Simulation summary

formula & space group & method & permittivity at 633 nm (ε1) & permittivity at 633 nm (ε2) \\
\hline
Sc5Sn3Se & P63/mcm & r²SCAN & 5.0 & 20 \\
Hf3Au2In3 & P-62m & r²SCAN & -5.2 & 20 \\
Y2NiRuAl & Imm2 & r²SCAN & 4.1 & 19 \\
Y12Ni5Al & Immm & r²SCAN & -2.7 & 17 \\
CaRuRhC2 & I-4m2 & r²SCAN & 5.3 & 14 \\
Ca2Ni3CuP4 & P-4m2 & r²SCAN & -4.9 & 10 \\
CaPtAl3 & Pnma & r²SCAN & -2.5 & 18 \\
La2Zn3In5 & Ibam & r²SCAN & -1.8 & 29 \\
Y2RuAu & P4/mmm & r²SCAN & -1.4 & 14 \\
Sc4Pd2Cu & R-3m & r²SCAN & -4.1 & 9.4 \\
Ti3AlC & Cmcm & r²SCAN & 3.6 & 19 \\
ZrNiRhGa & I-4m2 & r²SCAN & 13 & 27 \\
Ba4PtGa3 & Pmm2 & r²SCAN & -0.17 & 14 \\
LaIr2GaSi & I4mm & r²SCAN & 4.4 & 18 \\
Ca2PtIn8 & P4/mmm & r²SCAN & -21 & 23 \\
Co2CuGa3 & P4/mmm & r²SCAN & 0.15 & 17 \\
Zn5Ga4 & I4/mmm & r²SCAN & -42 & 27 \\
CaLa2Pt & Cmcm & r²SCAN & -7.5 & 15 \\
Ti3TcRh2 & P4/mmm & r²SCAN & 9.8 & 26 \\
Zr2SnN & P63/mmc & r²SCAN & 3.1 & 18 \\
In12Sn6Bi & R-3m & r²SCAN & -32 & 25 \\
Mg3Rh2Ga3 & Cmcm & r²SCAN & -2.9 & 14 \\
Sc2InTe4 & Cmcm & r2SCAN+rVV10 & 14 & 12 \\
MgPd2Cu2 & C2/m & r²SCAN & -7.1 & 14 \\